First-principles data

formula & space group & theory & formation energy from the elements [eV/atom] \\
\hline
Sr$_{2}$Fe$_{2}$Zn$_{5}$F$_{18}$ & No. 2 & PBE+U & -2.9 \\